{"formula": "perovskite RbCoF3", "xc": "r2SCAN+U shifted to the HSE06 gap", "absorption threshold for vertical transitions at α = 10 μm⁻¹ [eV]": 7.30, "direct absorption coefficient at 589 nm [per μm]": 0.00, "ideal solar conversion efficiency of a 0.5 micron thick PV cell without phonon-assisted absorption [%]": 0.0}
{"formula": "C31H16BF13N2", "sg": "P1", "xc": "r2SCAN+rVV10 shifted to the HSE06 gap", "absorption threshold for vertical transitions at α = 10 μm⁻¹ [eV]": 2.07, "ideal solar conversion efficiency of a 0.5 micron thick PV cell without phonon-assisted absorption [%]": 11.6}